Boltzmann equation in r²SCAN+rVV10 gives AgCuInGaTe4 (space group I-4) (temperature: 300) an average lattice thermal conductivity at 300 K from the Boltzmann transport equation with r2SCAN of 3.46 W/mK, a κ_lat along the lowest-conductivity axis (T = 300 K, BTE, r²SCAN) of 3.22 W/mK, a r2SCAN Boltzmann-transport lattice thermal conductivity anisotropy (highest/lowest direction) at 300 K of 1.11, an average frequency-normalised phonon linewidth at 300 K (Boltzmann transport, r2SCAN) of 2.00 % and a Wigner coherence term as a fraction of the total lattice thermal conductivity at 300 K (r2SCAN, Boltzmann transport) of 2.00 %.
DFT (r2SCAN) gives VW2Si6 (space group I4/mmm, tetragonal) a net magnetization of 0.00 Bohr magnetons per atom.
BSE on r²SCAN gives (NO)(PF6) (space group I213) (element: O) a BSE core-exciton binding energy of the first O K-edge peak of 8.5 eV and an O K-edge XLD of 0.00 Mb.
r²SCAN+rVV10 gives Be6As2Se3 (space group I-4m2, tetragonal) a G of 61 GPa and a Young's modulus E of 148 GPa.
DFT (r2SCAN) predicts that BaDy2O4 (space group Pnma) has a compression modulus of 127 GPa.
DFT (r2SCAN) predicts that Na2Nd3Te2Se3 (space group R3m) has a G of 24 GPa and a Young's modulus E of 59 GPa.
DFT (r2SCAN) predicts that AgGaTeS (space group Pna21, orthorhombic) has a volumetric mass density of 5.40 g/cm3, a formation energy with respect to competing phases of 21 meV/atom and an E_coh of 3.20 eV/atom.
hybrid DFT (HSE06) predicts that ordered Hf0.5Ti0.5O2 (space group I41/a, tetragonal) has a calculated lowest direct bandgap of 5.12 eV.